Computed values

## (001)-oriented Li₂W₂O₇ surface (P1̄)
r²SCAN results
surface energy σ: 0.36 J/m^2

## (001)-oriented Ca₃Mn₂Ir₂O₁₂ surface (P1)
r²SCAN results
surface energy σ: 1.08 J/m^2

## Ba3SrAg4 (Pm), (012) surface
r²SCAN results
surface energy σ: 0.46 J/m^2

## moganite (SiO₂), (112̄) surface plane
r2SCAN+rVV10 results
surface energy σ: 1.91 J/m^2
measured: SiO2 (amorphous): mean surface energy = 0.26 J/m² (siloxane (Si-O-Si) surface)